Crystal & Space group & Case & Method & Remark & Result \\
\hline
Sc₃Ir₂In₃ intermetallic & P6̄2m & (101̄0) surface, 19.2 Å film & PET-OMAD-S (machine-learned potential) & - & surface energy 1.68 J/m2 \\
Rh2PtIn & I4/mmm & neutral In vacancy, 32-atom cell & vdW-DF-cx & - & density of states within about 0.4 eV of the Fermi level 1.159 states/eV per atom \\
magnesium manganese oxide (MgMn₅O₈) & I4̄m2 & manganese-site rhenium (site 1 of 2), 1 in 10 & r²SCAN & not the ground state; doubtful: two programs disagree under PBEsol & mean distance from the doped site to its 4 nearest neighbours 1.889 Å \\
AgBi3O4Br2 & Amm2 & (110) surface, 5.9 Å film & HSE & - & computed smallest direct gap 3.142 eV \\